Task: estimate the r2SCAN result for PtAu4Zn5 (P4/mmm, #123).
Answer: CIELAB lightness L* 86, redness (a*) 6, b* 10 and colour coordinate C* (CIELAB) 11